Calculated properties

Ge- or Si-site Sn at the SiO$_2$-on-Si$_{0.5}$Ge$_{0.5}$(001) interface, at a coverage of 1.62 × 10¹⁴ atoms cm⁻² by DFT-r2SCAN (remark: an idealized interface; this method failed its lab check) → segregation energy (from the interior of Si0.5Ge0.5) -0.13 eV, potential step from the dopant (rise of SiO2's bands against Si0.5Ge0.5's) -0.01 eV
P21/c As2S3(010) on F-43m CdS(110) by r2SCAN+rVV10 → work of separation 0.36 J/m², shortest distance across 3.07 Å, interface dipole -0.48 eV
RuSi(100) (P2$_1$3) with a CaTi$_2$O$_4$(001) (Cmcm) overlayer by r2SCAN+rVV10 → shortest distance across 2.04 Å, interface dipole -1.86 eV
YCu2 on Si(111) by DFT-r2SCAN → interface energy -0.08 J/m²
ZrPd$_3$/Si(111) Schottky contact by r2SCAN with HSE06 band edges (remark: this method failed its lab check) → electron barrier 0.70 eV, hole barrier 0.42 eV
CdS(10$\bar{1}$0) (P6$_3$mc)/PbSe(100) (Fm$\bar{3}$m) stack by r2SCAN+rVV10 with HSE06 band edges → valence offset (film less substrate) -1.57 eV
RuAl(110)/C-terminated Ti$_3$AlC(111) stack by r2SCAN+rVV10 → spacing 1.31 Å
AlSb/In$_{0.5}$Al$_{0.5}$As$_{0.625}$Sb$_{0.375}$ heterojunction grown on InAs(001) by HSE06 with spin–orbit coupling → electron barrier from the first layer into the second -0.579 eV, hole barrier from the first layer into the second 0.153 eV, theoretical first layer's gap 1.419 eV, theoretical second layer's gap 0.993 eV
amorphous HfSiO$_4$/AuPb interface by DFT-r2SCAN (remark: a learned potential made the glass; this method failed a lab check: effective work function on HfO₂) → effective work function 4.267 eV
La$_2$O$_3$(0001) (P$\bar{3}$m1) with a ScAlN$_2$(010) (Pmc2$_1$) [wurtzite (10-10)] overlayer by r2SCAN+rVV10 → work of separation 1.63 J/m², shortest distance across 2.02 Å, interface dipole -0.20 eV
Ni(111)/anatase-type TiO$_2$(101) stack by r2SCAN+rVV10 (remark: this method failed a lab check: a work of adhesion's change between two substrates) → work of separation 1.12 J/m², work of adhesion (at most twice the metal's surface energy) 1.12 J/m², contact angle 123 degrees; vs experimental value: Ni on TiO2: work of adhesion 1.76 J/m² (liquid metal, sessile drop)
β-(Al$_x$Ga$_{1-x}$)$_2$O$_3$ (x = 0.25)/β-Al$_{1.25}$In$_{0.5}$Ga$_{0.25}$O$_3$ heterojunction grown on β-Al$_{0.5}$Ga$_{1.5}$O$_3$(001) by a dielectric-dependent hybrid with spin–orbit coupling (remark: this method failed a lab check: barrier for holes) → hole barrier from the first layer into the second 0.016 eV
In$_{0.75}$Ga$_{0.25}$As$_{0.3125}$P$_{0.6875}$/InP heterojunction grown on InP(001) by HSE06 with spin–orbit coupling → electron barrier from the first layer into the second 0.099 eV, hole barrier from the first layer into the second 0.194 eV, theoretical first layer's gap 1.091 eV, theoretical second layer's gap 1.384 eV
amorphous HfO$_2$/crystalline WZrN$_2$ interface by DFT-r2SCAN (remark: a learned potential made the glass; this method failed its lab check) → effective work function 4.406 eV
P42/mnm MoO2(100) on R-3m CuInO2(11-20) by r2SCAN+rVV10 with HSE06 band edges (remark: this method failed a lab check: a barrier's change between two metals on one substrate) → electron barrier 0.66 eV, hole barrier 1.02 eV
Bi in place of Ge or Si at the interface of Si0.5Ge0.5 on Si(110), 1.19×10¹⁴ per cm² by DFT-HSE06 (remark: the alloy is an ordered stand-in) → energy relative to the main interface site (in place of Si, in the interior of Si) -0.01 eV, energy relative to the main interface site (in place of Si, in the third atomic layer of Si) 0.01 eV, energy relative to the main interface site (in place of Ge, in the first atomic layer of Si0.5Ge0.5) 0.00 eV, energy relative to the main interface site (in place of Ge, in the interior of Si0.5Ge0.5) 0.02 eV
LiO(11$\bar{2}$0) (P6$_3$/mmc)/Dy$_2$O$_3$(110) (Ia$\bar{3}$) stack by r2SCAN+rVV10 with HSE06 band edges (remark: 4f levels left out) → valence offset (film less substrate) 0.05 eV, conduction offset (film less substrate) -1.08 eV
TaB(010) (Cmcm) with a ZrTe$_5$(010) (Cmcm) overlayer by r2SCAN+rVV10 → work of separation 0.54 J/m², shortest distance across 2.20 Å, contact potential -0.13 eV
Al- or Ga-site Si at the Al$_{0.25}$Ga$_{0.75}$As-on-GaAs(001) interface, at a coverage of 0.78 × 10¹⁴ atoms cm⁻² by DFT-r2SCAN → segregation energy (from the interior of GaAs) 0.02 eV, segregation energy (from the interior of Al0.25Ga0.75As) -0.01 eV
Co(0001) (P6$_3$/mmc) with a NdHg(111) (Pm$\bar{3}$m) overlayer by r2SCAN+rVV10 → work of separation 2.75 J/m², shortest distance across 2.62 Å, contact potential -1.05 eV
GaN–amorphous Ti$_{0.9}$Mg$_{0.1}$O$_{1.9}$ interface by r2SCAN with hybrid band edges (remark: a learned potential made the glass) → hole barrier 0.902 eV
Co(0001)/ThO$_2$(111) stack by r2SCAN+rVV10 → spacing 1.80 Å
ML WSe$_2$–amorphous Tb$_2$O$_3$ interface by r2SCAN with hybrid band edges (remark: a learned potential made the glass; this method failed its lab check; 4f levels left out) → electron barrier 2.622 eV, hole barrier 0.774 eV
PtSe$_2$(0001) (P$\bar{3}$m1)/PtS$_2$(0001) (P$\bar{3}$m1) by r2SCAN+rVV10 with HSE06 band edges (remark: this method failed a lab check: a barrier's change between two metals on one substrate) → electron barrier 0.49 eV, hole barrier 0.71 eV